compound & symmetry & measured & functional & result \\
\hline
Sr2Ca & Cmcm & - & DFT-r2SCAN & resistivity × MFP, worst axis 170 ×10⁻¹⁶ Ω m²; charge-current spin polarization P$_{j}$ 83 % \\
monoclinic Ba$_{2}$PtAu$_{2}$ & C2/m & - & DFT-r2SCAN & imaginary dielectric function ε$_{2}$ (interband only) at 0.5 eV 20; imaginary dielectric function ε$_{2}$ (interband only) at 0.75 eV 18; imaginary dielectric function ε$_{2}$ (interband only) at 1 eV 17; imaginary dielectric function ε$_{2}$ (interband only) at 1.25 eV 13; imaginary dielectric function ε$_{2}$ (interband only) at 1.5 eV 12; imaginary dielectric function ε$_{2}$ (interband only) at 2 eV 11 \\
monoclinic Zr$_{2}$Ni$_{2}$As$_{3}$ & C2/m & - & DFT-HSE06 & theoretical bandgap energy 0.0 eV \\
tetragonal Sc$_{2}$CoAl$_{4}$Si$_{2}$ & I4/mmm & - & DFT-r2SCAN & EFG V$_{zz}$ (Si) -0.33 ×10²¹ V/m²; η$_{Q}$(Si) 0.00 \\
tetragonal Hf$_{5}$Ga$_{2}$Sb & I4/mcm & - & DFT-r2SCAN & Fermi-level DOS projected onto Hf 5d orbitals (per eV per Hf atom) 1.18; Fermi-level DOS projected onto Ga 4s orbitals (per eV per Ga atom) 0.012; Fermi-level DOS projected onto Ga 4p orbitals (per eV per Ga atom) 0.25; Fermi-level DOS projected onto Sb 5s orbitals (per eV per Sb atom) 0.012; Fermi-level DOS projected onto Sb 5p orbitals (per eV per Sb atom) 0.078 \\
monoclinic MgScVO$_{4}$ & C2/m & - & r²SCAN+U & volume 11 Å³ per atom \\
monoclinic GeSi$_{2}$As$_{3}$ & C2/m & - & r²SCAN+rVV10 & shear elastic modulus 23.3 GPa; Young's modulus 56.6 GPa; lateral contraction ratio ν 0.21; ρ$_{calc}$ 4.22 g/cm3; incompressibility K 22.1 GPa; universal anisotropy index A^U 4.5 \\
monoclinic FrWF$_{6}$ & C2/c & - & DFT-HSE06 & theoretical direct band gap 2.16 eV \\
tetragonal Ga$_{2}$SiTe & I$\bar{4}$2d & - & r²SCAN+rVV10 & hole effective mass m$_{h}$* in the (001) plane 0.30 m_e; c-axis hole mass m$_{h}$,c 0.38 m_e \\
monoclinic CsSbSe$_{2}$ & P2$_{1}$/c & density 4.92 g/cm³ (direct density measurement) & r²SCAN+rVV10 & convex hull distance ΔE$_{hull}$ 0.0 meV atom⁻¹; energy of cohesion 3.09 eV atom⁻¹; ρ$_{calc}$ 4.87 g/cm3; E$_{form}$ (SOC) -0.844 eV atom⁻¹ \\
CrMnP & P-62m & - & DFT-r2SCAN & density of states at the Fermi level 0.35 per eV per atom \\
MgPdCuZn & F-43m & - & DFT-r2SCAN & Fermi-level DOS projected onto Pd 4d orbitals (per eV per Pd atom) 0.17; Fermi-level DOS projected onto Cu 3d orbitals (per eV per Cu atom) 0.073; Fermi-level DOS projected onto Zn 3d orbitals (per eV per Zn atom) 0.007 \\